DFT results

At the rev-vdW-DF2 level, the band of the Si-O stretch of OH bonded to Si (one mode per cell) at the reacting site after the step O-HfCl3* + MeOH → O-HfCl2(OMe)* + HCl (earlier: HfCl4 binds at O-H and loses Cl as HCl) on α-cristobalite SiO2(101) with 4.9 single silanols per nm² (1.6 nm² cell) (remark: such values missed their lab check in r2SCAN+rVV10; the product may have lower forms) shows a harmonic vibrational frequency of 924 cm⁻¹.